First-principles data

HISS gives interstitial oxygen near the interface of an Al2O3 layer on As-terminated In0.5Ga0.5As(001) (3.1 Å into the In0.5Ga0.5As from interface 1, the upper As-terminated (001) face of In0.5Ga0.5As against Al2O3, bonded to 1 As + 1 Ga at charge 0, bonded to 1 Al + 1 Ga at charge -2) (remark: one site in one model; a metastable level in HSE06; not converged with the cell's size; its depth differs with its charge; the same calculation in HSE06 missed its lab check) an ε(-1/-2) − E_VBM, In0.5Ga0.5As of 0.75 eV.

r²SCAN gives a single arsenic vacancy near the interface of fully strained In0.5Ga0.5As on (001)-oriented InP (z = 0.8 Å into In0.5Ga0.5As, with z = 0 at interface 1, site surrounded by 1 Ga and 3 In nearest neighbours) (remark: one site in one model; one charge is only metastable; the same calculation in HSE06 missed its lab check) an ε(+3/+2) − E_VBM, In0.5Ga0.5As of -0.31 eV, an ε(+3/+1) − E_VBM, In0.5Ga0.5As of -0.52 eV, an ε(+2/+1) − E_VBM, In0.5Ga0.5As of -0.73 eV, an ε(+1/0) − E_VBM, In0.5Ga0.5As of 0.45 eV, an ε(+1/-1) − E_VBM, In0.5Ga0.5As of 0.39 eV and an ε(0/-1) − E_VBM, In0.5Ga0.5As of 0.34 eV.